Computed values

[r²SCAN+rVV10] La6MnBi2 (P-62m, No. 189): principal component of the electric field gradient at the manganese site = 0.76 ×10²¹ V/m², electric field gradient asymmetry η at the manganese nucleus = 0.00, magnitude of the Mn quadrupole coupling constant = 6.09 MHz, Mn NQR frequency ν_NQR (highest line) = 1.83 MHz, principal component of the electric field gradient at the bismuth site = 3.39 ×10²¹ V/m², electric field gradient asymmetry η at the bismuth nucleus = 0.00
[DFT-r2SCAN] La3Ni2Ge4 (C2/m, No. 12): principal component of the electric field gradient at the nickel site = 3.07 ×10²¹ V/m², electric field gradient asymmetry η at the nickel nucleus = 0.74, magnitude of the Ni quadrupole coupling constant = 12.0 MHz, Ni NQR frequency ν_NQR (highest line) = 6.55 MHz
[r²SCAN+rVV10] K3TlTh2S6 (C2/m, No. 12): principal component of the electric field gradient at the thallium site = 11.1 ×10²¹ V/m², electric field gradient asymmetry η at the thallium nucleus = 0.46, principal component of the electric field gradient at the thorium site = 17.4 ×10²¹ V/m², electric field gradient asymmetry η at the thorium nucleus = 0.31, magnitude of the Th quadrupole coupling constant = 1310 MHz, Th NQR frequency ν_NQR (highest line) = 386 MHz
[DFT-r2SCAN] Hf2CoZn (P4/mmm, No. 123): principal component of the electric field gradient at the hafnium site = -10.2 ×10²¹ V/m², electric field gradient asymmetry η at the hafnium nucleus = 0.76, magnitude of the Hf quadrupole coupling constant = 835 MHz, Hf NQR frequency ν_NQR (highest line) = 168 MHz, principal component of the electric field gradient at the cobalt site = 1.57 ×10²¹ V/m², electric field gradient asymmetry η at the cobalt nucleus = 0.17
[DFT-r2SCAN] ordered YAs0.75P0.25 (Cmmm, No. 65): principal component of the electric field gradient at the phosphorus site = -0.11 ×10²¹ V/m², electric field gradient asymmetry η at the phosphorus nucleus = 0.71
[DFT-r2SCAN] Ca3PdAu2Sn3 (P-62m, No. 189): principal component of the electric field gradient at the calcium site = 0.35 ×10²¹ V/m², electric field gradient asymmetry η at the calcium nucleus = 0.65, magnitude of the Ca quadrupole coupling constant = 0.343 MHz, Ca NQR frequency ν_NQR (highest line) = 0.070 MHz, principal component of the electric field gradient at the palladium site = -1.77 ×10²¹ V/m², electric field gradient asymmetry η at the palladium nucleus = 0.00
[DFT-r2SCAN] Mg8Pd2Cu (C2/m): principal component of the electric field gradient at the palladium site = 2.45 ×10²¹ V/m², electric field gradient asymmetry η at the palladium nucleus = 0.19, magnitude of the Pd quadrupole coupling constant = 39.1 MHz, Pd NQR frequency ν_NQR (highest line) = 11.6 MHz, principal component of the electric field gradient at the copper site = 1.25 ×10²¹ V/m², electric field gradient asymmetry η at the copper nucleus = 0.57
[r²SCAN+U] K4SrNp3O12 (Im-3m): principal component of the electric field gradient at the potassium site = 1.27 ×10²¹ V/m², electric field gradient asymmetry η at the potassium nucleus = 0.00, magnitude of the K quadrupole coupling constant = 1.85 MHz, K NQR frequency ν_NQR (highest line) = 0.926 MHz, principal component of the electric field gradient at the strontium site = 0.00 ×10²¹ V/m²
[DFT-r2SCAN] ScCr2Ga4 (I4/mmm, No. 139): principal component of the electric field gradient at the scandium site = 3.11 ×10²¹ V/m², electric field gradient asymmetry η at the scandium nucleus = 0.00, magnitude of the Sc quadrupole coupling constant = 16.5 MHz, Sc NQR frequency ν_NQR (highest line) = 3.55 MHz, principal component of the electric field gradient at the chromium site = -1.80 ×10²¹ V/m², electric field gradient asymmetry η at the chromium nucleus = 0.00
[DFT-r2SCAN] LaRhZnGe2 (I-4m2, No. 119): principal component of the electric field gradient at the zinc site = -0.15 ×10²¹ V/m², electric field gradient asymmetry η at the zinc nucleus = 0.00, magnitude of the Zn quadrupole coupling constant = 0.449 MHz, Zn NQR frequency ν_NQR (highest line) = 0.135 MHz, principal component of the electric field gradient at the germanium site = 7.25 ×10²¹ V/m², electric field gradient asymmetry η at the germanium nucleus = 0.57
[DFT-r2SCAN] YTiCo (P4/nmm, No. 129): principal component of the electric field gradient at the cobalt site = -0.54 ×10²¹ V/m², electric field gradient asymmetry η at the cobalt nucleus = 0.00, magnitude of the Co quadrupole coupling constant = 5.51 MHz, Co NQR frequency ν_NQR (highest line) = 1.18 MHz
[r²SCAN+U] Mn2PuO6 (Pnnm, No. 58): principal component of the electric field gradient at the manganese site = -2.02 ×10²¹ V/m², electric field gradient asymmetry η at the manganese nucleus = 0.40, magnitude of the Mn quadrupole coupling constant = 16.1 MHz, Mn NQR frequency ν_NQR (highest line) = 4.69 MHz
[DFT-r2SCAN] NbPd14Sb (P4/mmm): principal component of the electric field gradient at the niobium site = -3.55 ×10²¹ V/m², electric field gradient asymmetry η at the niobium nucleus = 0.00, magnitude of the Nb quadrupole coupling constant = 27.5 MHz, Nb NQR frequency ν_NQR (highest line) = 4.58 MHz, principal component of the electric field gradient at the antimony site = -4.79 ×10²¹ V/m², electric field gradient asymmetry η at the antimony nucleus = 0.00
[DFT-r2SCAN] NaAcOsO6 (P312, No. 149): principal component of the electric field gradient at the oxygen site = 2.55 ×10²¹ V/m², electric field gradient asymmetry η at the oxygen nucleus = 0.14, magnitude of the O quadrupole coupling constant = 1.58 MHz, O NQR frequency ν_NQR (highest line) = 0.472 MHz
[r²SCAN+U] MnPa2MoO8 (I-4m2): principal component of the electric field gradient at the manganese site = -0.82 ×10²¹ V/m², electric field gradient asymmetry η at the manganese nucleus = 0.00, magnitude of the Mn quadrupole coupling constant = 6.55 MHz, Mn NQR frequency ν_NQR (highest line) = 1.97 MHz, principal component of the electric field gradient at the molybdenum site = -0.71 ×10²¹ V/m², electric field gradient asymmetry η at the molybdenum nucleus = 0.00
[r²SCAN+rVV10] ordered Rb0.25K0.75Br (Cmmm, No. 65): principal component of the electric field gradient at the rubidium site = 0.47 ×10²¹ V/m², electric field gradient asymmetry η at the rubidium nucleus = 0.91, magnitude of the Rb quadrupole coupling constant = 1.51 MHz, Rb NQR frequency ν_NQR (highest line) = 0.853 MHz